When RuIr3 (Pm-3m) is calculated with WC (remark: doubtful: it includes the strain energy of another functional's geometry), the energy per atom referenced to the I4/mmm structure is -1.00 meV/atom.
We ran HSE06 hybrid DFT on MoNi3 (P63/mmc) (remark: doubtful: it includes the strain energy of another functional's geometry) and found that its energy per atom referenced to the I4/mmm structure is 51.67 meV/atom.
We ran RPA@r2SCAN on TaPt2 (Cmcm) and found that its energy per atom referenced to the I4/mmm structure is 3.88 meV/atom.
When CaAl2Si2-type BaMg2As2 is calculated with HSE06 hybrid DFT (remark: doubtful: it includes the strain energy of another functional's geometry), the energy per atom referenced to the I4/mmm structure is -36.20 meV/atom.
We ran PET-OMat-S+D3(BJ) (machine-learned potential) on BaMg2Sb2 (P-3m1) and found that its energy per atom referenced to the I4/mmm structure is -13.64 meV/atom.
When WNi3 (P63/mmc) is calculated with MS2 (remark: doubtful: it includes the strain energy of another functional's geometry), the energy per atom referenced to the I4/mmm structure is 52.67 meV/atom.
When RbCuS (Cmcm) is calculated with LDA+U (remark: doubtful: it includes the strain energy of another functional's geometry), the energy per atom referenced to the I4/mmm structure is -18.10 meV/atom.
We ran sX-LDA on In (indium) (P63/mmc) (starting from the P63/mmc structure) (remark: doubtful: it includes the strain energy of another functional's geometry) and found that its energy per atom referenced to the I4/mmm structure is 1.30 meV/atom.
We ran EAM (force field) on D019 titanium trialuminide and found that its energy per atom referenced to the I4/mmm structure is 3.10 meV/atom.